Simulation summary

With r2SCAN meta-GGA, we obtain for Sc2Zr3N4 [C2/m, no. 12] a net magnetic moment of 0.00 μB per atom.
With r2SCAN meta-GGA, we obtain for CuGeAsTe [Pmn2_1, no. 31] a net magnetic moment of 0.00 μB per atom.
With r2SCAN meta-GGA, we obtain for Cs2AgScCl6 [Fm-3m, no. 225] a net magnetic moment of 0.00 μB per atom.
With r2SCAN meta-GGA, we obtain for LaIn5 [Immm, no. 71] a net magnetic moment of 0.00 μB per atom.
With r2SCAN meta-GGA, we obtain for ZrCrAs2 [P6_3mc, no. 186] a net magnetic moment of 0.00 μB per atom.
With r2SCAN+rVV10, we obtain for CaAu2 [Imma] a net magnetic moment of 0.00 μB per atom.
Calculations on TiW3N4 [Pm-3m, no. 221] with r2SCAN meta-GGA yield a net magnetic moment of 0.00 μB per atom.
Calculations on Zr5C4O [R-3m, no. 166] with r2SCAN meta-GGA yield a net magnetic moment of 0.00 μB per atom.
With HSE06+D3, we obtain for AgPbI3 [Cmc2_1, no. 36] a net magnetic moment of 0.00 μB per atom.
Calculations on MgZr3Zn4 [I4/mmm] with r2SCAN meta-GGA yield a net magnetic moment of 0.00 μB per atom.
With r2SCAN meta-GGA, we obtain for HfVO4 [C2/m] (remark: the magnetic order is undecided) a net magnetic moment of 0.00 μB per atom.
With HSE06 hybrid DFT, we obtain for wurtz-stannite Cu2MgSiS4 a net magnetic moment of 0.00 μB per atom.
Calculations on Sr5Bi3N [P6_3/mcm, no. 193] with r2SCAN+rVV10 yield a net magnetic moment of 0.00 μB per atom.
With r2SCAN+rVV10, we obtain for Rh4In3Ga [P4/mmm] a net magnetic moment of 0.00 μB per atom.
Calculations on YNbO2(SeO3)2 [P2_1/c, no. 14] with HSE06 hybrid DFT yield a net magnetic moment of 0.00 μB per atom.
Calculations on 1T-RhTe2 with vdW-DF3-opt2 yield a net magnetic moment of 0.00 μB per atom.